Relaxed structures from a DFT study of interstitial O near the interface of amorphous HfO2 on amorphous Al2O3

They can include metastable forms and reference structures, such as a clean host or a free molecule. Learned potentials proposed many of the starting structures, and made any amorphous part.

A periodic cell (Al52Hf40O159), relaxed in r2SCAN:
251
Lattice="11 0 0 0 11 0 0 0 23.3476" pbc="T T T"
Al 7.808 5.751 0.004
Al 3.324 7.193 0.018
O 0.777 4.547 0.164
Hf 0.071 6.582 0.24
Hf 1.209 9.531 0.355
Hf 4.726 2.325 0.464
O 9.693 3.098 0.539
O 3.777 5.485 0.525
O 2.444 0.195 0.55
O 7.165 7.284 0.631
Hf 8.197 1.853 0.817
Hf 4.54 10.01 0.983
O 10.092 8.268 1.143
Hf 8.101 8.974 1.083
O 1.766 7.625 1.163
O 4.448 7.849 1.323
O 8.626 0 1.489
O 7.5 4.992 1.601
O 1.019 1.965 1.702
O 6.342 9.844 1.8
Hf 5.378 5.839 1.85
O 4.428 1.175 2.029
O 5.081 3.783 1.97
O 10.203 5.674 2.013
Hf 0.09 3.8 2.164
O 0.905 9.875 2.365
O 7.08 1.776 2.623
O 3.462 9.95 2.661
Hf 2.369 0.738 2.777
O 1.665 4.431 3.053
Hf 2.911 8.008 3.069
Hf 10.679 8.338 3.153
O 8.459 9.038 3.169
Hf 8.442 5.272 3.35
O 3.921 6.292 3.32
Hf 7.398 10.903 3.378
O 9.561 3.497 3.542
O 6.604 6.472 3.496
Hf 5.3 2.641 3.674
O 1.197 7.186 3.695
O 3.491 1.839 4.154
O 9.432 6.967 4.187
O 7.095 3.971 4.345
O 8.976 0.562 4.494
O 1.269 0.864 4.457
O 4.513 4.236 4.618
Hf 2.612 5.174 4.617
Hf 7.466 7.94 4.732
O 6.363 9.754 4.727
O 3.213 8.53 4.956
O 10.782 9.159 4.978
O 6.457 1.557 5.149
Hf 8.4 2.513 5.055
Hf 10.776 0.106 5.493
O 1.909 3.521 5.575
Hf 5.716 5.562 5.64
O 7.75 6.05 5.748
O 5.766 7.591 5.872
O 1.316 6.056 6.046
Hf 4.636 9.279 6.027
O 4.174 0.258 6.08
Hf 2.631 1.633 6.115
O 10.045 5.079 6.124
Hf 10.515 7.18 6.094
O 10.291 2.09 6.186
O 8.59 8.604 6.221
O 3.808 5.88 6.459
O 1.416 0.015 6.84
O 8.094 3.168 6.911
O 4.335 2.807 6.994
Hf 0.625 4.121 7.009
Hf 5.653 1.232 7.18
O 0.905 8.206 7.319
O 9.9 10.621 7.414
O 7.728 0.814 7.496
O 6.268 5.004 7.515
Hf 8.414 5.104 7.486
Hf 7.919 9.827 7.58
Hf 2.541 6.95 7.658
O 5.877 10.113 7.683
O 1.589 2.426 7.838
O 3.687 8.695 7.836
O 9.582 6.915 7.862
Hf 9.422 1.789 8.087
O 10.057 3.801 8.422
O 1.483 5.328 8.399
Hf 0.639 9.931 8.37
Hf 4.872 4.023 8.616
O 3.849 0.785 8.666
O 5.996 2.346 8.915
O 4.106 5.892 9.284
O 10.991 0.814 9.375
O 8.381 9.229 9.368
Hf 4.262 9.922 9.419
O 8.355 5.471 9.536
Hf 2.193 1.65 9.62
O 3.174 3.504 9.674
O 2.112 10.331 9.754
O 2.218 7.301 9.923
Hf 9.414 7.317 9.869
O 10.979 8.665 9.916
O 8.841 2.162 9.989
O 5.776 8.44 9.999
Hf 2.174 5.217 10.284
O 5.838 10.934 10.411
Hf 9.562 4.037 10.517
O 0.778 3.776 10.56
O 5.59 3.972 10.771
Hf 5.579 1.882 10.864
Hf 4.521 7.124 10.854
O 10.505 6.029 11.011
Hf 7.225 9.589 11.056
O 3.625 8.944 11.233
Hf 10.181 0.825 11.301
O 3.698 1.491 11.252
Hf 1.509 8.865 11.35
O 8.353 7.857 11.494
O 1.268 1.433 11.601
O 8.229 0.246 11.766
O 8.214 4.4 12.033
Al 6.483 4.719 12.049
O 3.192 5.934 11.999
O 6.114 6.462 12.01
O 10.147 2.69 12.1
O 10.979 10.09 12.098
Al 0.854 3.166 12.231
Al 2.728 1.198 12.742
O 6.452 2.061 12.682
Al 10.715 6.251 12.774
O 1.092 7.426 12.828
Al 7.448 7.297 12.958
O 6.762 9.056 12.972
O 0.609 4.755 13.118
O 2.117 10.445 13.236
Al 8.11 1.307 13.316
O 2.226 2.9 13.366
O 9.021 6.301 13.539
O 9.834 0.716 13.641
Al 2.717 6.586 13.616
O 4.24 0.623 13.651
O 6.545 4.535 13.843
Al 0.336 10.647 13.873
Al 8.338 4.505 13.958
O 3.516 8.175 13.998
Al 5.612 1.539 14.183
O 8.624 2.777 14.277
Al 3.561 10.006 14.283
O 7 0.455 14.511
O 4.351 5.826 14.479
Al 6.783 9.696 14.623
Al 1.514 4.066 14.687
O 6.712 7.238 14.716
O 0.856 1.168 14.915
Al 10.212 2.075 14.901
Al 4.872 7.494 15
Al 5.37 4.577 15.137
O 1.942 5.823 15.068
O 10.821 9.609 15.213
O 5.154 9.477 15.302
O 5.214 2.755 15.427
O 10.829 3.758 15.355
O 8.179 9.127 15.525
O 8.406 5.139 15.779
Al 8.185 7.248 15.837
O 3.078 10.818 15.81
O 2.38 3.17 16.001
Al 2.141 1.315 16.119
O 9.976 6.98 16.065
O 9.583 1.119 16.246
Al 9.273 10.313 16.305
Al 10.259 5.151 16.404
Al 0.027 8.341 16.433
O 4.272 7.313 16.668
Al 2.331 6.287 16.795
O 5.864 4.884 16.872
Al 4.332 10.304 17.034
O 1.625 7.949 17.133
Al 5.542 2.35 17.192
O 7.28 2.813 17.324
Al 7.641 4.618 17.314
O 0.745 5.546 17.316
O 5.392 0.663 17.45
O 7.357 7.174 17.455
Al 8.56 1.617 17.559
O 10.054 9.31 17.561
O 8.056 10.941 17.649
O 2.647 1.584 17.786
Al 2.608 3.41 17.766
Al 5.603 7.602 17.784
O 9.632 4.401 17.946
O 3.237 5.171 17.877
O 5.487 9.303 18.038
O 2.956 10.115 18.246
O 0.24 0.572 18.287
O 4.484 3.173 18.449
Al 4.948 4.979 18.461
Al 2.065 8.717 18.678
Al 6.793 10.315 18.669
O 1.235 3.596 18.904
Al 0.192 5.079 18.975
O 7.624 5.122 19.045
Al 10.403 10.204 19.035
O 9.072 2.108 19.139
O 5.319 6.593 19.17
Al 8.002 7.003 19.24
Al 2.769 0.575 19.287
O 9.716 6.872 19.528
O 7.635 8.911 19.484
O 0.905 0.771 19.603
Al 8.852 3.871 19.598
O 0.596 9.041 19.624
O 1.127 6.289 19.938
O 3.014 7.991 19.96
O 6.711 0.475 20.108
Al 1.018 2.513 20.26
O 5.383 4.471 20.308
O 2.755 2.048 20.358
Al 4.011 3.247 20.422
Al 0.004 7.58 20.445
O 9.452 10.812 20.373
Al 8.276 1.32 20.545
O 10.375 4.165 20.531
O 3.818 10.705 20.562
Al 2.694 6.356 20.773
O 7.91 3.116 20.94
Al 5.735 6.13 20.996
O 7.271 7.015 20.977
O 2.985 4.569 21.119
Al 3.989 8.934 21.142
Al 7.263 8.758 21.196
Al 5.324 0.349 21.29
O 5.108 2.283 21.448
O 5.678 9.408 21.555
Al 6.422 3.539 21.678
O 4.327 7.009 21.701
O 0.515 2.446 21.97
Al 9.578 10.645 22.11
O 0.082 8.107 22.152
O 8.508 1.03 22.317
Al 10.389 3.889 22.381
O 6.403 5.153 22.445
O 1.953 6.381 22.422
O 8.413 9.333 22.425
O 9.464 5.546 22.706
O 3.134 9.005 22.784
Al 2.527 4.602 22.907
O 0.102 10.971 22.886
O 5.21 0.431 23.063
Al 1.395 1.592 23.315
O 2.862 2.843 23.251
O 6.654 2.766 23.327

A periodic cell (Al52Hf40O159), relaxed in r2SCAN:
251
Lattice="11 0 0 0 11 0 0 0 23.3476" pbc="T T T"
O 0.803 4.54 0.152
Hf 0.114 6.576 0.242
Hf 1.262 9.517 0.348
O 2.481 0.183 0.543
Hf 4.739 2.34 0.473
O 9.727 3.093 0.51
O 3.817 5.455 0.523
O 7.138 7.301 0.562
Hf 8.227 1.856 0.838
Hf 4.569 9.988 0.954
Hf 8.107 8.95 1.128
O 1.79 7.612 1.162
O 10.086 8.225 1.17
O 4.472 7.827 1.312
O 7.535 5.028 1.517
O 8.637 10.989 1.482
O 1.038 1.946 1.713
Hf 5.412 5.848 1.841
O 6.351 9.837 1.825
O 4.447 1.202 2.039
O 5.132 3.788 1.97
O 10.257 5.666 2.007
Hf 0.13 3.79 2.153
O 0.945 9.846 2.361
O 7.109 1.782 2.636
O 3.5 9.945 2.63
Hf 2.402 0.729 2.78
O 1.703 4.418 3.046
Hf 2.948 8.007 3.058
Hf 10.722 8.314 3.157
O 8.479 9.05 3.193
Hf 8.469 5.28 3.271
O 3.966 6.299 3.338
Hf 7.414 10.907 3.394
O 9.578 3.494 3.5
O 6.664 6.494 3.454
Hf 5.312 2.647 3.68
O 1.246 7.162 3.702
O 3.511 1.829 4.169
O 9.448 6.953 4.178
O 7.129 4.005 4.316
O 1.281 0.87 4.443
O 8.988 0.582 4.495
O 4.524 4.235 4.628
Hf 2.617 5.189 4.619
Hf 7.484 7.939 4.742
O 6.406 9.783 4.776
O 3.229 8.591 4.927
Hf 8.416 2.542 5.04
O 10.803 9.162 4.966
O 6.466 1.593 5.162
Hf 10.79 0.114 5.478
O 1.916 3.535 5.581
Hf 5.715 5.572 5.648
O 7.737 6.087 5.787
O 5.751 7.604 5.831
Hf 4.639 9.299 6.036
O 4.176 0.279 6.127
Hf 2.633 1.652 6.126
O 10.042 5.078 6.12
O 1.315 6.056 6.056
Hf 10.515 7.179 6.098
O 10.305 2.109 6.179
O 8.621 8.606 6.222
O 3.807 5.904 6.454
O 1.42 0.03 6.83
O 8.1 3.18 6.901
O 4.327 2.819 7.014
Hf 0.625 4.132 7.017
Hf 5.664 1.263 7.202
O 0.911 8.216 7.309
O 9.902 10.644 7.398
O 7.734 0.835 7.508
O 6.255 5 7.512
Hf 8.408 5.111 7.487
Hf 7.921 9.849 7.554
Hf 2.538 6.957 7.67
O 5.881 10.136 7.704
O 3.686 8.707 7.825
O 1.587 2.435 7.857
O 9.591 6.905 7.862
Hf 9.433 1.81 8.078
O 10.056 3.821 8.434
O 1.476 5.34 8.413
Hf 0.63 9.947 8.357
Hf 4.867 4.036 8.636
O 3.866 0.838 8.753
O 6.004 2.369 8.936
O 4.104 5.903 9.296
O 8.373 9.246 9.342
O 10.986 0.836 9.376
Hf 4.255 9.938 9.415
O 8.326 5.482 9.531
Hf 2.166 1.674 9.665
O 3.162 3.514 9.69
O 2.098 10.361 9.73
O 2.238 7.315 9.926
Hf 9.405 7.331 9.856
O 10.979 8.652 9.873
O 8.849 2.18 9.984
O 5.758 8.45 10
Hf 2.17 5.223 10.301
Hf 9.529 4.067 10.528
O 5.792 10.944 10.454
O 0.767 3.796 10.599
O 5.543 3.981 10.782
Hf 5.501 1.891 10.882
Hf 4.475 7.157 10.87
O 10.451 6.031 11.018
Hf 7.214 9.607 11.025
O 3.613 8.986 11.211
Hf 10.134 0.88 11.286
Hf 1.496 8.902 11.324
O 3.636 1.546 11.357
O 8.336 7.867 11.471
O 8.185 0.287 11.746
O 1.215 1.483 11.658
O 8.138 4.409 12.033
Al 6.412 4.752 12.05
O 3.165 5.928 12.027
O 6.076 6.493 12.013
O 10.919 10.108 11.998
O 10.095 2.733 12.127
Al 0.802 3.203 12.288
O 6.358 2.027 12.712
O 1.067 7.445 12.738
Al 2.653 1.229 12.839
Al 10.677 6.287 12.776
Al 7.429 7.317 12.933
O 6.781 9.081 12.94
O 0.555 4.793 13.135
O 2.096 10.428 13.101
Al 8.044 1.31 13.309
O 2.101 2.903 13.53
O 8.971 6.314 13.542
O 9.789 0.687 13.625
Al 2.635 6.636 13.636
O 4.107 0.641 13.804
O 6.442 4.572 13.842
Al 0.303 10.56 13.755
Al 8.243 4.502 13.933
O 3.56 8.16 13.892
Al 5.536 1.516 14.237
Al 3.495 9.943 14.206
O 8.576 2.78 14.267
O 6.973 0.455 14.537
O 4.202 5.863 14.59
Al 6.774 9.683 14.59
Al 1.446 4.185 14.733
O 6.697 7.289 14.695
Al 10.183 2.021 14.874
O 0.168 9.285 14.903
O 0.782 0.987 14.967
Al 4.851 7.528 15.015
Al 5.252 4.601 15.144
O 1.663 6.033 15.057
O 5.148 9.525 15.226
O 5.122 2.809 15.391
O 10.816 3.681 15.361
O 8.192 9.162 15.528
O 8.267 5.138 15.768
Al 8.165 7.192 15.819
O 2.84 10.261 15.804
O 9.92 6.903 16.087
O 9.448 1.158 16.231
Al 0.156 8.141 16.163
O 2.399 4.049 16.291
Al 1.576 0.309 16.377
Al 10.061 4.955 16.44
Al 8.954 10.458 16.415
O 4.46 7.57 16.714
O 5.754 4.951 16.88
Al 2.044 5.886 16.892
Al 4.297 10.073 16.944
Al 5.288 2.323 17.14
O 4.887 0.698 17.243
O 1.559 7.692 17.157
Al 7.483 4.485 17.294
O 10.256 9.493 17.271
O 6.988 2.721 17.466
O 0.394 5.375 17.52
O 7.456 7.269 17.47
O 2.185 1.405 17.6
Al 8.549 1.851 17.573
O 9.244 3.768 17.621
O 0.203 10.61 17.562
O 7.953 0.061 17.729
Al 2.41 3.143 17.782
Al 5.756 7.72 17.828
O 5.591 9.428 18.098
O 2.912 9.979 18.221
O 4.212 3.263 18.299
Al 4.79 5.135 18.429
O 3.094 5.609 18.358
Al 2.086 8.504 18.626
Al 6.93 10.232 18.849
O 1.174 3.495 19.039
O 7.759 5.12 18.969
O 9.207 1.936 19.2
Al 0.255 5.049 19.245
O 5.514 6.665 19.187
Al 2.801 0.417 19.263
Al 8.038 6.939 19.262
Al 10.853 10.484 19.36
Al 8.825 3.747 19.525
O 0.599 8.93 19.54
O 9.741 6.83 19.564
O 7.688 8.823 19.596
O 1.066 0.559 19.893
O 3.04 7.965 19.984
O 2.915 1.995 20.12
O 1.106 6.29 20.093
O 6.75 0.424 20.185
O 5.393 4.466 20.15
Al 1.172 2.271 20.307
Al 4.049 3.271 20.322
O 9.52 10.73 20.436
O 10.229 4.223 20.515
Al 10.98 7.596 20.488
O 3.883 10.634 20.538
Al 8.319 1.25 20.578
Al 2.765 6.291 20.688
O 7.842 3.019 20.822
Al 5.783 6.088 20.953
O 3.019 4.506 21.127
O 7.365 6.92 21.084
Al 4.037 8.878 21.14
Al 5.329 0.336 21.304
Al 7.294 8.663 21.311
O 5.093 2.289 21.414
O 5.714 9.358 21.623
Al 6.43 3.468 21.656
O 4.385 6.959 21.679
O 0.565 2.47 21.947
O 0.124 8.165 22.184
Al 9.607 10.623 22.194
O 8.566 1.03 22.337
Al 10.411 3.903 22.363
O 6.392 5.073 22.384
O 2.012 6.358 22.411
O 8.444 9.319 22.483
O 9.501 5.566 22.703
O 3.175 8.977 22.78
O 0.137 0 22.941
Al 2.556 4.586 22.895
O 5.214 0.442 23.063
Al 7.798 5.792 23.228
Al 1.391 1.566 23.332
O 6.684 2.717 23.302
O 2.868 2.817 23.254
Al 3.364 7.157 23.339

A periodic cell (Al52Hf40O159), relaxed in HSE06:
251
Lattice="11 0 0 0 11 0 0 0 23.3476" pbc="T T T"
Al 3.332 7.164 0.039
O 0.78 4.537 0.163
Hf 0.069 6.569 0.236
Hf 4.73 2.29 0.445
Hf 1.219 9.519 0.354
O 2.438 0.184 0.536
O 9.691 3.083 0.515
O 3.78 5.458 0.537
O 7.192 7.304 0.539
Hf 8.202 1.831 0.786
Hf 4.552 9.989 0.986
O 10.106 8.256 1.142
Hf 8.117 8.964 1.064
O 1.769 7.615 1.162
O 4.452 7.815 1.351
O 8.626 10.989 1.474
O 7.46 5.023 1.572
O 1.02 1.957 1.697
O 6.356 9.821 1.793
Hf 5.346 5.802 1.887
O 4.425 1.142 2.011
O 5.075 3.745 1.962
O 10.191 5.654 2.006
Hf 0.093 3.793 2.156
O 0.903 9.87 2.355
O 7.078 1.756 2.602
O 3.45 9.932 2.641
Hf 2.373 0.728 2.766
O 1.643 4.429 3.076
Hf 2.905 8 3.074
Hf 10.67 8.353 3.155
O 8.468 9.03 3.154
Hf 8.44 5.275 3.311
O 3.903 6.274 3.339
Hf 7.417 10.892 3.361
O 9.556 3.502 3.527
O 6.608 6.47 3.494
Hf 5.31 2.626 3.675
O 1.184 7.207 3.703
O 3.5 1.828 4.145
O 9.428 6.964 4.183
O 7.106 3.971 4.321
O 8.983 0.572 4.481
O 1.283 0.854 4.454
O 4.532 4.23 4.614
Hf 2.621 5.152 4.633
Hf 7.476 7.936 4.733
O 6.38 9.755 4.717
O 3.239 8.541 4.946
Hf 8.404 2.519 5.047
O 10.774 9.165 4.981
O 6.469 1.57 5.156
Hf 10.782 0.114 5.491
O 1.912 3.514 5.59
Hf 5.727 5.562 5.644
O 7.753 6.051 5.754
O 5.774 7.592 5.863
Hf 4.654 9.285 6.025
O 4.183 0.265 6.096
Hf 2.635 1.63 6.114
O 10.067 5.1 6.144
O 1.335 6.057 6.056
Hf 10.529 7.188 6.096
O 10.29 2.084 6.183
O 8.585 8.612 6.223
O 3.82 5.873 6.465
O 1.41 0.025 6.842
O 8.118 3.18 6.903
O 4.341 2.808 7.001
Hf 0.642 4.134 7.03
Hf 5.657 1.24 7.197
O 0.917 8.209 7.322
O 9.9 10.629 7.408
O 7.733 0.828 7.524
O 6.279 5 7.515
Hf 8.43 5.116 7.486
Hf 7.928 9.84 7.582
Hf 2.555 6.959 7.663
O 5.889 10.123 7.678
O 1.594 2.429 7.846
O 3.703 8.698 7.831
O 9.584 6.936 7.863
Hf 9.433 1.808 8.083
O 10.068 3.817 8.424
O 1.51 5.336 8.41
Hf 0.631 9.938 8.375
Hf 4.877 4.031 8.617
O 3.859 0.797 8.688
O 5.99 2.357 8.931
O 4.119 5.889 9.301
O 10.983 0.813 9.377
O 8.373 9.243 9.375
Hf 4.261 9.93 9.425
O 8.372 5.488 9.533
Hf 2.189 1.649 9.632
O 3.191 3.496 9.694
O 2.109 10.34 9.749
O 2.249 7.305 9.932
Hf 9.41 7.342 9.872
O 10.992 8.666 9.913
O 8.887 2.194 9.998
O 5.767 8.461 10.006
Hf 2.204 5.222 10.293
O 5.809 10.946 10.434
Hf 9.577 4.077 10.527
O 0.779 3.811 10.569
O 5.6 3.987 10.781
Hf 5.518 1.895 10.872
Hf 4.513 7.146 10.862
O 10.487 6.057 11.024
Hf 7.214 9.607 11.065
O 3.623 8.959 11.236
Hf 10.137 0.88 11.298
O 3.652 1.471 11.277
Hf 1.51 8.896 11.364
O 8.347 7.877 11.498
O 1.235 1.463 11.601
O 8.178 0.299 11.727
O 8.221 4.442 12.034
Al 6.494 4.761 12.038
O 3.199 5.954 12.014
O 6.117 6.501 12.013
O 10.149 2.729 12.135
O 10.931 10.115 12.06
Al 0.854 3.198 12.236
O 6.375 2.063 12.697
Al 2.659 1.213 12.764
Al 10.718 6.277 12.777
O 1.09 7.447 12.832
Al 7.452 7.33 12.973
O 6.8 9.092 12.997
O 0.608 4.786 13.117
O 2.082 10.396 13.172
Al 8.024 1.311 13.31
O 2.251 2.967 13.34
O 9.718 0.692 13.632
O 9.035 6.339 13.568
Al 2.715 6.595 13.632
O 4.141 0.655 13.707
O 6.558 4.618 13.831
Al 0.263 10.639 13.8
Al 8.341 4.542 13.948
O 3.488 8.187 14.023
Al 5.542 1.541 14.205
O 8.565 2.8 14.251
Al 3.498 10.006 14.278
O 6.939 0.464 14.516
O 4.345 5.884 14.498
O 0.832 1.223 14.622
Al 1.492 4.056 14.681
O 6.719 7.312 14.743
Al 6.784 9.697 14.668
Al 10.157 2.103 14.816
Al 4.858 7.547 15.034
Al 5.375 4.634 15.108
O 1.929 5.802 15.077
O 10.796 9.645 15.193
O 10.789 3.782 15.319
O 5.121 9.51 15.295
O 5.191 2.845 15.357
O 8.197 9.168 15.6
O 8.4 5.192 15.788
O 2.956 10.767 15.804
Al 8.197 7.287 15.869
Al 1.984 1.265 15.968
O 2.328 3.104 16.017
O 9.589 1.196 16.232
O 9.975 7.067 16.199
Al 9.299 10.407 16.319
Al 10.223 5.152 16.424
Al 0.032 8.465 16.497
O 4.319 7.373 16.707
Al 2.221 6.253 16.797
O 5.828 4.868 16.876
Al 4.307 10.319 16.995
Al 5.469 2.446 17.118
O 1.609 7.92 17.14
O 5.174 0.792 17.244
O 7.223 2.842 17.348
Al 7.618 4.647 17.323
O 1.004 1.15 17.422
O 0.708 5.456 17.354
Al 8.504 1.653 17.516
O 7.364 7.164 17.48
O 10.315 9.701 17.617
O 7.986 10.982 17.578
Al 2.474 3.445 17.776
Al 5.633 7.653 17.819
O 2.369 1.515 17.891
O 9.573 4.354 17.921
O 3.169 5.196 17.861
O 5.551 9.381 18.019
O 2.984 10.079 18.27
O 4.321 3.164 18.381
Al 4.871 4.998 18.428
Al 2.137 8.64 18.679
Al 6.932 10.217 18.715
O 1.186 3.554 19.02
O 9.136 2.038 19.089
Al 0.134 5.056 19.056
O 7.625 5.118 19.058
O 5.315 6.59 19.164
Al 10.764 10.433 19.186
Al 8.042 6.945 19.251
Al 2.719 0.417 19.45
O 9.769 6.818 19.483
O 7.696 8.831 19.507
Al 8.824 3.818 19.562
O 0.674 8.974 19.612
O 0.947 0.553 19.852
O 1.146 6.252 19.96
O 3.068 7.931 19.97
O 6.733 0.407 20.087
O 5.37 4.429 20.218
O 2.817 1.982 20.339
Al 1.068 2.301 20.263
O 9.48 10.79 20.337
Al 4.011 3.221 20.386
Al 0.026 7.558 20.43
Al 8.295 1.269 20.497
O 10.25 4.222 20.551
O 3.84 10.612 20.624
O 7.844 3.018 20.825
Al 2.71 6.317 20.792
Al 5.75 6.08 20.951
O 7.299 6.96 20.977
O 3.023 4.543 21.132
Al 7.303 8.692 21.224
Al 4.038 8.851 21.179
Al 5.353 0.291 21.285
O 5.109 2.246 21.42
Al 6.419 3.48 21.636
O 5.725 9.358 21.558
O 4.361 6.969 21.716
O 0.524 2.457 21.95
O 0.089 8.079 22.14
Al 9.599 10.642 22.084
O 8.525 1.019 22.282
Al 10.393 3.891 22.363
O 6.421 5.093 22.371
O 1.972 6.358 22.434
O 8.451 9.328 22.41
O 9.464 5.544 22.725
O 3.167 8.969 22.807
Al 2.534 4.576 22.907
O 0.102 10.961 22.894
O 5.228 0.399 23.053
Al 1.381 1.582 23.31
O 6.657 2.736 23.297
O 2.865 2.82 23.25
Al 7.787 5.747 23.305
